First-principles data

Al2O3 on Al0.25Ga0.75N(0001), O atom (bonded to 3 Al at 1.76 to 1.86 Å; 2.5 Å from the defect's centre; 2.9 Å into the amorphous Al2O3 from the interface at the N face (000-1) of Al0.25Ga0.75N) at an O vacancy (charge +2; 1.1 Å into the amorphous Al2O3 from the interface at the N face (000-1) of Al0.25Ga0.75N) in a stack by PBEsol ΔSCF on HSE06 geometries (remark: atoms' shifts narrowly missed their lab check; one small model of the interface; the glass has partly ordered; includes a wider rearrangement of the stack) => EB(O 1s, with defect) − EB(O 1s, same atom without defect) 0.85 eV, initial-state O 1s binding energy shift relative to the same atom in the defect-free structure 1.02 eV, final-state relaxation contribution to the O 1s BE shift vs. the same atom with no defect -0.17 eV
InGaZnO4 in P2/m, interstitial O, Ga and Zn ordered in rows, charge 0, on the O site with 1 Ga at 1.94 Å and 3 In at 2.21 to 2.23 Å, atom: O with 2 Ga at 1.87 to 1.90 Å and 1 Zn at 1.97 Å, 4.7 Å from the defect by HSE06 ΔSCF on r2SCAN geometries (remark: such values missed their lab check) => ΔEB(O 1s) relative to the same site in the perfect lattice -0.22 eV, ΔEB(O 1s) relative to the perfect-crystal O site average 0.06 eV